First-principles data

DFT-r2SCAN run on CrO₃ (space group Ama2) finished: high-frequency relative permittivity = 3.74, lowest zone-center optical phonon frequency = 64 cm^-1, highest zone-centre phonon wavenumber with the longitudinal-optical (LO) correction = 1105 cm^-1, mean polar phonon frequency = 273 cm^-1
DFT-r2SCAN run on Ni₅InP (space group P4/mmm) finished: room-temperature resistivity = 11.4 micro-ohm cm
DFT-r2SCAN run on Mg₃ZnO₄ (space group I4/mmm) (remark: or more) finished: m_h* along the heaviest direction = 50 m₀
DFT-PBEsol run on NaErMg₂ (space group Fm3̄m) finished: formation energy from the elements = 0.17 eV/atom
DFT-r2SCAN run on Al₂B₃O₆N (space group P6₃mc) finished: magnetic moment per atom = 0.00 μB/atom
DFT-r2SCAN run on KNbB2O6 (space group Cc) finished: total (electronic + ionic) dielectric constant = 11.4
DFT-r2SCAN run on YTiGeH (space group I4/mmm) finished: formation energy from the elements = -0.81 eV/atom
r²SCAN+rVV10 run on Tl5S2I (space group P4/mbm) finished: electron DOS mass = 0.26 m₀, smallest principal value of the conduction-band effective mass tensor = 0.14 m₀, heaviest principal electron mass = 0.34 m₀, CB to CB+1 separation ΔE at the CBM k-point = 0.83 eV, density of states effective mass of holes m_dh = 0.57 m₀, m_h* along the lightest direction = 0.26 m₀